First-principles data

4H-SiC (P63mc), O on C's site next to a vacancy of Si, on the hexagonal site of C and the quasi-cubic site of Si, net spin 2 μB at charge 0 and 1 μB at charge -1
functional: HISS + one-dimensional multiphonon theory with HSE06 coupling
remark: from an extrapolated curve; other routes probably dominate; such values missed their lab check badly, and real capture can be far faster
direct multiphonon capture cross-section at 300 K (electron capture at charge 0): 3.7e-20 cm²

single He atom on freestanding graphene with a pore formed by removing one C₆ ring and replacing the 6 edge atoms with O
functional: transition-state theory on r²SCAN+rVV10
remark: not checked against measurements; rough, by a factor of ten or more; no tunnelling
log10 of the rate of crossing the barrier through the sheet in s⁻¹ (per opening, from the gas at 1 bar, 25 °C): 7.6
log10 of the prefactor for crossing the barrier through the sheet in s⁻¹ (per opening, from the gas at 1 bar, 25 °C): 7.7
log10 of the rate of crossing the barrier through the sheet in s⁻¹ (per opening, from the gas at 1 bar, 400 °C): 7.8
log10 of the prefactor for crossing the barrier through the sheet in s⁻¹ (per opening, from the gas at 1 bar, 400 °C): 7.9

low-density amorphous InGaZnO$_{4}$ (5.53 g/cm³), O atom (bonded to 2 In, 1 Ga and 1 Zn; 3.04 Å from the defect) at an O vacancy holding one H (charge +1; as H on metal; the missing O was bonded to 1 Ga and 2 Zn; nearest metals Ga at 1.7 Å, Zn at 2.0 Å, Ga at 3.0 Å, Zn at 3.1 Å and Ga at 3.7 Å)
functional: LAK on r²SCAN geometries
remark: such values missed their lab check; a learned potential made the glass; the sign means little, as η is near 1
quadrupole coupling C_Q of ¹⁷O: -3.56 MHz

one nickel atom on an unsupported 1T-HfS$_{2}$ monolayer with two sulfur vacancies, one on each side, at the closest possible distance, where the atom settles on the sheet
functional: r²SCAN+rVV10
Bader charge of Ni: -0.63 e
shortest Ni-S distance: 2.23 Å
shortest Ni-Hf distance: 2.50 Å

reaction TiCl* → Ti* + Cl* on Si-terminated C54-TiSi2(111) precovered with 8.8 Si per nm², slab cell with a surface area of 1.36 nm²
functional: harmonic transition-state theory on optB88-vdW//rev-vdW-DF2
remark: the same calculation in rev-vdW-DF2 missed its lab check on clean surfaces' barriers
log10 of the forward rate constant in s⁻¹ (200 °C): 0.5
log10 of the forward rate constant in s⁻¹ (300 °C): 2.5
log10 of the forward rate constant in s⁻¹ (400 °C): 3.9
log10 of the backward rate constant in s⁻¹ (300 °C, per site at unit coverages): 10.7

monoclinic HfO2 (P21/c), Ti on Hf's site next to interstitial H, charge +1, C1 symmetry
functional: RPBE at r²SCAN's lattice
bond length H-O (at the defect): 0.982 Å
distance H···O (to the nearest acceptor that the defect's H faces): 2.082 Å

La/Al co-doped SrTiO$_{3}$ perovskite (1 La replacing Sr and 1 Al replacing Ti per 4 f.u.), lowest-energy configuration found, (001) film coherently strained to SrVO$_{3}$, space group P2
functional: DD-PBE0 on r²SCAN+rVV10 geometries
remark: not checked against measurements; for one orientation of the dopants
calculated band gap: 3.60 eV

the reaction CH3CH2CH* → CH3CH2C* + H* on Ir(211)
functional: harmonic transition-state theory on RPBE//rev-vdW-DF2
log10 of the forward rate constant in s⁻¹ (200 °C): 10.4
log10 of the forward rate constant in s⁻¹ (300 °C): 10.9
log10 of the forward rate constant in s⁻¹ (400 °C): 11.2
log10 of the backward rate constant in s⁻¹ (300 °C, per site at unit coverages): 5.9

pristine GaAs (110) facet, C atom (in C2H6N; bonded to 3 H and N; one of 2 alike) of the adsorbed product of the step Hf(NMe2)4 → Hf(NMe2)3* + NMe2*, adsorbate coverage of 0.74 per nm²
functional: HSE06 ΔSCF on r²SCAN+rVV10 geometries
remark: not checked against measurements; the product may have lower forms
core-level C 1s binding-energy shift (relative to C bonded to 3 H and N in gaseous Hf(NMe2)4): -1.01 eV

Sc$_{3}$NiC$_{4}$ (Immm), crystal structure from r²SCAN, cell edges a, b, c in order of increasing length
functional: LAK
ballistic conductance per area (across the (001) plane): 0.104 ×10¹⁵ S/m²
ballistic conductance per area (across the (100) plane): 0.326 ×10¹⁵ S/m²
ballistic conductance per area (across the (010) plane): 0.248 ×10¹⁵ S/m²
ballistic conductance per area (across the (110) plane): 0.293 ×10¹⁵ S/m²
ballistic conductance per area (across the (101) plane): 0.316 ×10¹⁵ S/m²
ballistic conductance per area (across the (011) plane): 0.238 ×10¹⁵ S/m²

BPSG with an atomic ratio B:P:Si = 3:2:14 (modeled as Si$_{28}$B$_{6}$P$_{4}$O$_{75}$), reaction Si-O + H2O → Si-OH + H-O of one molecule with one Si-O bond, mean value for 3 representative bonds
functional: rev-vdW-DF2 on r²SCAN+rVV10 geometries
remark: barely checked against measurements; the glass is a bond-switching model; probably about 0.2 eV too low, to judge by coupled cluster on molecules; at some sites a higher saddle may lie on the way; at some sites it includes the molecule's move from another atom, where it may react more easily
activation barrier (from the molecule's lowest state beside the bond): 1.71 eV

α-arsenic tritelluride (C2/m), tin-for-arsenic substitution, 4i lattice site bonded to 6 Te, mean bond length 2.87 Å, formation energies referenced to the elements in their standard phases
functional: r²SCAN+rVV10 with HSE06 band edges
remark: not checked against measurements
formation energy with Fermi level in mid gap: -0.30 eV
most stable charge with Fermi level in mid gap: 1 e

chromium adatom on a free-standing trigonal-prismatic (2H) MoS$_{2}$ monolayer
functional: rev-vdW-DF2
remark: such values missed their lab check
transition level above valence band (+1/0): 1.10 eV
transition level below conduction band (+1/0): 0.62 eV
transition level relative to the vacuum level (+1/0): -5.06 eV

reactant complex of the gas-phase reaction Ru(C2H5)Cp(CO) + C6H5OH → RuH(OC6H5)(C2H5)Cp(CO), singlet; second reactant: a molecular model of a phenolic hydroxyl; surface modeled: an oxidised carbon mask, or a resist
functional: ωB97M-V//ωB97X-D3(BJ)
remark: not checked against measurements
enthalpy at 298 K relative to the separated reactants: -33.6 kJ/mol

rutile cell of 8 TiO$_{2}$ formula units with 2 Ti replaced with Ga and 1 O atom removed, coherent (110) epitaxy on RuO$_{2}$, most stable of the configurations tested, P1, ideal rutile setting with a ≤ b, single-domain state at 0 K, strain held fixed
functional: r²SCAN+rVV10 with PBEsol's Born charges and ε∞
remark: this method missed its lab check; for one orientation of the dopants; the cell is polar, so this may be a frozen ferroelectric's response; r2SCAN+rVV10 missed a lab check of how strain shifts anatase's soft mode; undoped rutile TiO2 comes out much too soft
polarization induced by 1 MV/cm (normal to the film, in the softer sense): 10.35 μC/cm²
energy density stored at 1 MV/cm (normal to the film, in the softer sense): 5.95 J/cm³

solid Hf(C11H19O4)2(OtBu)2 (C11H19O4 has SMILES CC(C)(C)OC(=O)C=C([O-])OC(C)(C)C), disordered molecular solid treated as ordered, P$\bar{1}$ symmetry, primitive cell of 4 formula units, packing assumed from the corresponding zirconium compound
functional: rev-vdW-DF2
remark: this method missed its lab check on differences between like compounds; this functional's sublimation energies depend on the pseudopotentials
static sublimation energy (no vibrations): 158.5 kJ/mol
sublimation enthalpy at 298 K (estimated as the static energy minus 2RT): 153.6 kJ/mol
energy to separate the crystal into unrelaxed molecules: 166.5 kJ/mol
energy change of a free molecule on relaxing from its shape in the crystal: -8.0 kJ/mol

gas-phase ion-pair formation e⁻ + SiH2(OMe)2 → SiH2(OMe)⁺ + OCH3⁻ + e⁻
functional: ωB97M-V//ωB97X-D3(BJ)
remark: not checked against measurements
thermochemical threshold energy at 0 K: 10.45 eV

wurtzite GaN co-doped with Mg (16.7% of cation sites) and Zr (16.7% of cation sites), (0001) thin film under 0% biaxial strain, one quasirandom Ga$_{32}$Mg$_{8}$Zr$_{8}$N$_{48}$ supercell, monodomain state
functional: DFT-LDA
remark: the same calculation in r2SCAN+rVV10 missed its lab check
piezoelectric constant d33,f of a clamped film (along its normal): 8.19 pm/V

otherwise hydrogen-covered silicon (110) face, band of the antisymmetric Si-Cl stretch of Cl bonded to Si (one mode per cell) at the reacting site after the step SiH2Cl2(g) → SiHCl2* + H* (at two bonded surface atoms (bare Ge and bare Ge)), 1.3 nm² per periodic cell
functional: r²SCAN+rVV10
remark: the product may have lower forms
harmonic wavenumber: 557 cm-1
harmonic wavenumber with D in place of H: 542 cm-1

copper (Cu) (Fm$\bar{3}$m), freestanding [110]-oriented nanowire, 0.63 nm in diameter,, 7 atoms per period
functional: RPBE on rescaled r²SCAN geometries
remark: not checked against measurements
excess energy over the bulk crystal (0 K): 0.630 eV/atom
excess energy per nominal surface area (0 K): 1.33 J/m²

Ge(100)-(2×1) bearing one H and one OH per dimer, with the OH groups lined up along one side of the row, etch step (*Ge)2(*GeH)Ge(OH) + HF(g) + H2O(g) → (*Ge)2(*GeH)GeF + H2O(g) + H2O(g) (HF replacing OH, with H2O as the proton's relay), at a site where one Ge atom starts bonded to O at 1.80, Ge at 2.44, Ge at 2.45, Ge at 2.51 Å, 1.28 nm² cell
functional: rev-vdW-DF2//r²SCAN+rVV10
remark: not checked against measurements
co-adsorption energy of both molecules before reaction (negative if bound): -1.35 eV
reaction energy (from the separated reactants to the separated products): -0.28 eV
reaction energy (from the separated reactants to the adsorbed products, before desorption): -1.10 eV
desorption energy of both gaseous products: 0.83 eV

amorphous Si:H at 10 at.% H concentration (cell composition H$_{12}$Si$_{108}$), reaction Si-Si + H2 → Si-H + H-Si of one molecule with one Si-Si bond, one scissile bond of 2.34 Å, chosen for a low-energy TS, Si under attack linked to 4 Si, leaving-group Si linked to 4 Si at 93°, 104° and 139° to the scissile bond
functional: PBE0-D3(BJ) on r²SCAN+rVV10 geometries
remark: barely checked against measurements; a learned potential made the glass; other bonds change too; probably about 0.2 eV too low, to judge by coupled cluster on molecules; the highest of 3 saddles
activation barrier (from the molecule's lowest state beside the bond): 0.79 eV

trisilylamine adsorbed on dried amorphous SiO2, with strained, exposed Si and 1.4 free OH per nm², coverage 0.69 per nm², reacted: split into Si2NH6 (on Si) and SiH3 (on O), 1 Si-N bond opened
functional: ωB97M-V//r²SCAN+rVV10
remark: the same calculation in r2SCAN+rVV10 missed its lab check; one small patch, and a learned potential made the glass; the surface is metastable, as it has a lower form; other products may be lower
reactive adsorption energy from the gas (negative if exothermic): -2.60 eV

bare silicon (001) wafer surface, 2×1 reconstructed, reaction P (adatom) + Si (top layer) → P (top layer) + Si (adatom) (an adatom's exchange into the top layer), in-plane supercell area 2.36 nm²
functional: r²SCAN+rVV10
remark: not checked against measurements; a bare dimer is flat rather than buckled in some state
reaction energy (to the product, at the best site found): -0.36 eV

Mo(110) with a (2×1) array of threefold-coordinated O adatoms at a coverage of 0.5 ML, reaction H2 → H* + H* (on the surface's metal atoms), in-plane cell area 1.12 nm²
functional: r²SCAN+rVV10
remark: not checked against measurements
reaction energy (from the separated reactants to the adsorbed products): -0.94 eV

gallium nitride (GaN), potassium-for-gallium substitution, net charge -2 e
functional: r2SCAN meta-GGA
on-site force constant of K (softest direction): 10.0 eV/Å²
on-site force constant of K (intermediate direction): 10.0 eV/Å²
on-site force constant of K (stiffest direction): 10.5 eV/Å²

two H at a single O vacancy site in amorphous In Ga Zn oxide with In, Ga and Zn in the atomic ratio 2:3:1, averaged across sites
functional: HSE06 hybrid DFT
remark: a learned potential made the glass; not checked against measurements; in r2SCAN it would probably ionise first at some sites; a larger cell would probably lower r2SCAN's barrier at some sites
lowest single-hop barrier (charge 0, from two H on metals to H2): 1.43 eV

beta-silicon nitride, phosphorus-for-nitrogen substitution, 3-coordinate N site, mean N–Si bond length 1.73 Å, spin-only moments 1 μB (charge +1) and 0 μB (charge 0), charge 0 in a higher-lying local minimum
functional: DD-r²SCAN
remark: one charge is never the lowest (negative U); such values missed their lab check
relaxation energy (charge +1, from the geometry of charge 0): 0.77 eV
Huang Rhys factor (charge +1, from the geometry of charge 0): 10
effective phonon energy (charge +1, along the +1/0 configuration coordinate): 66 meV
relaxation energy (charge 0, from the geometry of charge +1): 0.83 eV
Huang Rhys factor (charge 0, from the geometry of charge +1): 11
effective phonon energy (charge 0, along the +1/0 configuration coordinate): 69 meV

elementary step CH$_{3}$CCHCCH$_{2}$* → CH$_{2}$CCHCCH$_{2}$* + H* at the Al/Rh-terminated (110) surface of RhAl
functional: rev-vdW-DF2
remark: this method missed its lab check
activation barrier from the adsorbed reactant: 0.40 eV

rhodium metal (Rh) (Fm$\bar{3}$m), cobalt on the rhodium sublattice at the γ$_{us}$ configuration for (111) slip by 1/6[11$\bar{2}$]
functional: RPBE on r²SCAN geometries
remark: not checked against measurements
segregation energy (on the site nearest the fault plane, negative if bound): -0.019 eV

bare tetragonal W2N(001), of the β-Mo2N type, reaction H2 → H* + H* (with one H going to the surface's N), in-plane cell area 1.46 nm²
functional: rev-vdW-DF2//r²SCAN+rVV10
remark: r2SCAN+rVV10 missed its lab check on barriers; its electronic state is in doubt; the slab has a lower form
transition-state energy (relative to the separated reactants): 0.60 eV

NiCp2 adsorbed on Ru(0001), with a quarter layer of O in hcp hollows (2×2), intact molecule, surface coverage 0.99 nm^-2
functional: rev-vdW-DF2
remark: partly dissociated, with a bond stretched by over 18%
shortest bond from adsorbate Ni to surface O: 1.91 Å